First-principles data

Formula; Case; Method; Remark; Result
Si on Ga's site with added H near the interface of SiO2 on the polar faces of GaN; 3.3 Å deep in GaN, interface 1, Ga-face (0001) GaN/SiO2; r²SCAN; "one site in one model; not checked against measurements"; "E_b(H) at constant q = 0 (vs. free H atom, E_b > 0 means bound) 1.28 eV; binding energy with respect to free atomic hydrogen (positive if favorable) for a Fermi level at the GaN valence band edge 2.71 eV; E_b vs. free H atom (E_F = E_v + E_g/2 in GaN, > 0 if bound) 1.53 eV; E_b vs. free H atom (E_F = E_c of GaN, > 0 if bound) 1.28 eV"
substitutional Pt on the Si site with added H near the Si4O5N2/Si(001) interface; depth in Si = 3.4 Å, relative to interface 1; r²SCAN; "one site in one model; not checked against measurements"; energy required to remove H as a free atom with E_F at the bottom of the Si conduction band 2.50 eV
an O dangling bond (backed by one Si) with added H near the interface of amorphous SiO2 on monolayer MoS2; 0.5 Å into the amorphous SiO2 from interface 1; HSE06+D3(BJ); "one site in one model; includes a wider rearrangement of the stack; the defect moves or rebonds away from this site; a lower structure may be missing; this method missed its lab check"; "E_b(H) at constant q = 0 (vs. free H atom, E_b > 0 means bound) 5.17 eV; atomic H binding energy (positive if bound), E_F at the VBM of single-layer MoS2 3.92 eV"
O vacancy with added H near the interface of monoclinic HfO2(001) on amorphous SiO2; 0.2 Å from interface 1 in m-HfO2; HISS; "one site in one model; not checked against measurements"; "E_b(H) at constant q = -1 (vs. free H atom, E_b > 0 means bound) 3.40 eV; binding energy (positive if bound) relative to a free H atom (Fermi level at the CBM of monoclinic HfO2) 3.18 eV"
an O vacancy with added H near the interface of amorphous HfO2 on amorphous InGaZnO4; 2.0 Å into the amorphous InGaZnO4 from interface 2; r²SCAN; "one site in one model; a nearby site is lower; a lower state of another sort isn't counted; a lower structure may be missing; the passivant doesn't stay bonded at the defect; includes a wider rearrangement of the stack; its depth differs with its charge; not checked against measurements"; "energy gain on capture of a free H atom (positive if bound), Fermi level at the a-InGaZnO4 valence band maximum 4.54 eV; binding energy of H relative to a free H atom (positive if bound), Fermi level at midgap of amorphous InGaZnO4 3.78 eV; binding energy with respect to atomic H (positive = exothermic binding) at E_F = E_C of amorphous InGaZnO4 3.03 eV"
O vacancy complexed with added hydrogen near the interface of a SiO2 film with its Si(001) substrate; in the amorphous SiO2, 1.1 Å away from interface 1; HSE; "one site in one model; not checked against measurements"; "E_b(H) at constant q = +1 (vs. free H atom, E_b > 0 means bound) 4.16 eV; E_b(H) at constant q = 0 (vs. free H atom, E_b > 0 means bound) 0.85 eV; binding energy referenced to a single H atom in vacuum (p-type limit with E_F at the Si VBM, positive for exothermic binding) 2.25 eV; binding energy relative to an isolated H atom with the Fermi level at Si midgap (positive = bound) 1.69 eV; energy required to remove H as a free atom with E_F at the bottom of the Si conduction band 1.12 eV"
near-interface Ge2O≡Ge• center with added H in GeO2/Ge(001); depth in Ge = 0.8 Å, relative to interface 1; HISS; "one site in one model; a lower structure may be missing; not checked against measurements"; "E_b(H) at constant q = 0 (vs. free H atom, E_b > 0 means bound) 3.07 eV; binding energy referenced to a single H atom in vacuum (p-type limit with E_F at the Ge VBM, positive for exothermic binding) 3.00 eV; binding energy relative to an isolated H atom with the Fermi level at Ge midgap (positive = bound) 3.07 eV; energy required to remove H as a free atom with E_F at the bottom of the Ge conduction band 2.66 eV"
N substituting for O, with H added, near the a-Al2O3/a-InGaZn4O7 interface; in the amorphous InGaZn4O7, 2.2 Å away from interface 1; HISS; "one site in one model; includes a wider rearrangement of the stack; the passivant doesn't stay bonded at the defect; an unsure charge correction; its depth differs with its charge; not checked against measurements"; energy gain on capture of a free H atom (positive if bound), Fermi level at the a-InGaZn4O7 valence band maximum 5.23 eV
an N dangling bond (backed by two Si) with added H near the interface of Si3N4 on the polar faces of GaN; 1.8 Å into the amorphous Si3N4 from interface 2, the N face, (000-1), of GaN against Si3N4; r²SCAN; "one site in one model; a lower structure may be missing; not checked against measurements"; "E_b vs. free H atom (E_F = E_v + E_g/2 in GaN, > 0 if bound) 4.41 eV; E_b vs. free H atom (E_F = E_c of GaN, > 0 if bound) 3.23 eV"
C on O's site with added H near the interface of amorphous SiO2 on amorphous InGaZnO4; 1.7 Å into the amorphous InGaZnO4 from interface 1; HSE; "one site in one model; includes a wider rearrangement of the stack; the passivant doesn't stay bonded at the defect; not checked against measurements"; E_b(H) at constant q = +3 (vs. free H atom, E_b > 0 means bound) 3.37 eV
Al substituting for Ga, with H added, near the a-Al2O3/a-InGaZnO4 interface; in the amorphous InGaZnO4, 2.6 Å away from interface 2; r²SCAN; "one site in one model; not checked against measurements"; "energy gain on capture of a free H atom (positive if bound), Fermi level at the a-InGaZnO4 valence band maximum 4.86 eV; binding energy of H relative to a free H atom (positive if bound), Fermi level at midgap of amorphous InGaZnO4 4.10 eV; binding energy with respect to atomic H (positive = exothermic binding) at E_F = E_C of amorphous InGaZnO4 3.34 eV"
O-deficient site (V_O) with added H close to the a-HfO2/a-Al2O3 interface; in the amorphous Al2O3, 5.0 Å away from interface 1; HISS; "one site in one model; the defect moves or rebonds away from this site; an unsure charge correction; a lower structure may be missing; the passivant doesn't stay bonded at the defect; includes a wider rearrangement of the stack; its depth differs with its charge; not checked against measurements"; "energy gain on capture of a free H atom (positive if bound), Fermi level at the a-HfO2 valence band maximum 5.88 eV; binding energy of H relative to a free H atom (positive if bound), Fermi level at midgap of amorphous HfO2 2.70 eV"